- La2PdNi4Sb3 (P-4m2, tetragonal), neutral vacant antimony site (VSb) (5-fold site), 30-atom cell, chemical potentials of the pure elements: r²SCAN+rVV10 defect formation enthalpy ΔHf 3.05 eV
- FeCo3 (10-10) surface (P-3m1, trigonal), 10.6 Å thick film: PBEsol (remark: doubtful) mean NN distance 2.396 angstrom, geometric slab thickness excluding atomic radii 9.268 angstrom, minimum distance between any two atoms 2.339 angstrom
- YPd5Si (P4/mmm, tetragonal), neutral antisite silicon on the palladium sublattice (SiPd) (11-fold site), supercell of 28 atoms: r2SCAN electronic density of states near the Fermi level (within about 0.4 eV) 0.287 states/eV per atom
- LaPd2SbP (Cmme, orthorhombic), copper replacing palladium (CuPd) (5-fold site), substituted fraction x = 1/12: MACE-MPA-0 (machine-learned potential) substitution energy E_sub 0.77 eV
- Ca2MnPt4Ga3 (P-4m2, tetragonal), neutral nitrogen interstitial defect (N_i), 30-atom cell, chemical potentials of the pure elements: PBEsol defect formation enthalpy ΔHf 0.37 eV
- SnZrBr6 (11-20) surface (R-3, rhombohedral), 13.6 Å thick film: r2SCAN (remark: doubtful: the cells may differ in a second way, such as a distortion that only some of them made, so their differences needn't come from the stated change) surface energy γ 0.10 J/m2
- NbMo2ReS8 (Pmm2, orthorhombic), phosphorus replacing sulfur (PS) (next to 1 Mo and 2 Re), substituted fraction x = 1/16: rev-vdW-DF2 electronic density of states near the Fermi level (within about 0.4 eV) 0.294 states/eV per atom
- MgIn2GeO6 (R3, rhombohedral), neutral antisite indium on the magnesium sublattice (InMg), supercell of 40 atoms: HSE06 theoretical widest band gap in the vicinity of the Fermi level 3.355 eV, theoretical HOMO-LUMO gap 0.000 eV